When In2Al2AsSb3 (P-4m2) is calculated with DFT-LDA (remark: doubtful: the gap is so narrow that the bands may be inverted), the hole effective mass (harmonic mean over directions) is 0.059 m_e.